Computed values

Formula & Case & Functional & Remark & Result \\
\hline
titanium substituted for molybdenum at the (114)[1$\bar{1}$0] symmetrical tilt grain boundary in C11b-structured MoSi$_2$ & solute concentration at the boundary of 1 atom/0.81 nm² & DFT (r2SCAN) & not checked against measurements & segregation energy at the most stable site, relative to a substitutional site in bulk MoSi$_2$ (negative = favorable segregation) -0.69 eV \\
Mn occupying Si sites at the coincidence-lattice interface of tetragonal MoSi$_2$(110) against Ti-terminated TiN(111) & solute occupying the most compressed Si site, one per 0.71 nm², surface cells matched 4:9, rotated by 0.1°, TiN strained 0.9% and 0.6% & DFT (r2SCAN) & not checked against measurements; an idealized interface, with no sites tried inside the TiN & ΔE$_{seg}$ from a substitutional site in bulk MoSi$_2$ (negative = attractive) 0.01 eV \\
Cu-for-Si substitution at the coincidence interface of O-terminated α-quartz SiO$_2$(0001) on tetragonal MoSi$_2$(110) & solute occupying the most compressed Si site, one per 1.59 nm², surface cells matched 9:7, rotated by 19°, SiO$_2$ strained 4.4% and 4% & DFT (r2SCAN) & not checked against measurements; an idealized interface, with no sites tried inside the SiO2; the partner has distorted & ΔE$_{seg}$ from a substitutional site in bulk MoSi$_2$ (negative = attractive) 1.72 eV \\